Formula & Symmetry & Case & Theory & Remark & ⁹¹Zr anisotropic hyperfine coupling constant b (A∥ = a + 2b) [MHz] \\
\hline
ordered Hf$_{0.5}$Zr$_{0.5}$O$_{2}$ & Pc & pair made of a N-for-O substitution and a C-for-O substitution, polar orthorhombic phase, Hf and Zr in alternate (001) planes, charge 0, spin 1/2, on the O site with 2 Hf and 2 Zr at a mean 2.19 Å and the O site with 2 Hf and 2 Zr at a mean 2.19 Å, about C1 symmetry, nucleus: Zr with 6 O at 2.01 to 2.77 Å, 1 N at 2.17 Å and 1 C at 2.20 Å, 2.2 Å from the atom with the most spin & PBEsol on HSE06 geometries & the isotropic part lacks core polarization & -0.67 \\
monoclinic zirconium oxide & - & pair made of a F-for-O substitution and a Ca-for-Zr substitution, charge 0, spin 1/2, on the O site with 3 Zr at a mean 2.09 Å, about C1 symmetry, nucleus: Zr with 7 O at 2.04 to 2.35 Å, 2.06 Å from the atom with the most spin & DD-PBE0 on HSE06 geometries & this charge is never the stable one; the isotropic part lacks core polarization & -1.05 \\